copper gallium telluride CuGa2Te4 [I-42m], (1 0 1) surface plane, 15.5 Å thick film
functional: vdW-DF-cx
N(E) within ~0.2 eV of E_F: 0.572 states/eV per atom